First-principles data

HSE run on Sn2SeS3, sheet finished: ionization energy = 7.09 eV
HSE run on ScAlN2 in R-3m, (10-10) surface, 3.5 Å film finished: ionization energy = 4.73 eV
HSE06@PBE run on tetragonal AlCaLaO4(100) slab in I4mm, 7.4 Å film finished: ionization energy = 5.93 eV
r²SCAN run on orthorhombic O5Ta2(100) slab in Cmmm, 5.8 Å film finished: ionization energy = 6.36 eV
HSE run on trigonal SSeTeZn3(11-20) slab in P3m1, 8.2 Å film finished: ionization energy = 6.11 eV
MS2 run on rock-salt ClLi(110) slab, 3.6 Å film finished: ionization energy = 7.27 eV
GGA-PBEsol run on HfS2, two-dimensional crystal finished: ionization energy = 6.90 eV
optB86b-vdW run on rhombohedral InSe in R3m, two-dimensional crystal, 1 layer finished: ionization energy = 6.15 eV
vdW-DF-cx run on orthorhombic AsGa2Sb(010) slab in Pmc21, 14.6 Å film finished: ionization energy = 4.40 eV
DFT-LDA run on monoclinic O4TiZr(001) slab in P2/c, 5.2 Å film finished: ionization energy = 6.53 eV
HSE06@PBE run on monoclinic AsGa4P2Sb(010) slab in Cm, 6.0 Å film finished: ionization energy = 5.40 eV
optB88-vdW run on orthorhombic GaLiS2(010) slab, 7.9 Å film finished: ionization energy = 6.58 eV
SCAN run on monoclinic Cl3Cr in C2/m, two-dimensional crystal, 2 layers finished: ionization energy = 7.52 eV
DFT-LDA run on SZn, thin film exposing the (10-10) face, about 10 Å thick, with Te for the outermost S finished: ionization energy = 4.67 eV
r²SCAN run on tetragonal Pb4SSe2Te(110) slab in P4mm, 15.4 Å film finished: ionization energy = 4.40 eV
HSE run on HfSSe, two-dimensional crystal finished: ionization energy = 6.25 eV
r2SCAN+D3(BJ) run on BiSbSeTe2 in C2/m, sheet, 2 layers finished: ionization energy = 5.10 eV
GGA-PBEsol run on rhombohedral Al2AsP(11-20) slab in R3m, 3.9 Å film finished: ionization energy = 5.85 eV
HSE06@PBE run on rhombohedral Al2SeTe in R3m, two-dimensional crystal, 2 layers (remark: doubtful) finished: ionization energy = 5.48 eV
GGA-PBEsol run on rhombohedral Li4P2Sr(10-10) slab in R-3m, 6.1 Å film finished: ionization energy = 2.99 eV
HSE03 run on cubic OSeZr(001) slab in P213, 11.6 Å film finished: ionization energy = 4.87 eV
GGA-PBE run on trigonal As2S6TiTl2(10-10) slab in P-3, 5.7 Å film finished: ionization energy = 4.87 eV
WC run on hexagonal ILiO3(10-10) slab in P63, 18.7 Å film finished: ionization energy = 6.45 eV
DFT-LDA run on Ge(111) slab, 13.3 Å film, hydrogen-capped finished: ionization energy = 3.95 eV
r²SCAN run on rhombohedral BiNi2SbY2(11-20) slab in R3m, 9.1 Å film finished: ionization energy = 3.58 eV
GGA-PBE run on As2MgSi, thin film exposing the (11-20) face, about 10 Å thick (on the ordered crystal's own axes), with P for the outermost As finished: ionization energy = 4.72 eV
HSE06@PBE run on In2GaP2As in Imm2, (100) surface, 8.3 Å film finished: ionization energy = 5.57 eV
GGA-PBEsol run on tetragonal O2Zr(100) slab in P42/nmc, 5.4 Å film finished: ionization energy = 4.75 eV
r²SCAN run on In3GaN4 in R3m, (11-20) surface, 5.2 Å film finished: ionization energy = 5.25 eV
GGA-PBEsol run on trigonal Cd2MgS4Zn(11-20) slab in P3m1, 10.0 Å film finished: ionization energy = 6.03 eV
DFT-LDA run on trigonal Al2CaSi2(11-20) slab in P-3m1, 4.1 Å film finished: ionization energy = 4.28 eV
r²SCAN run on monoclinic InS2Se2Ta(001) slab in P21/c, 12.7 Å film finished: ionization energy = 6.05 eV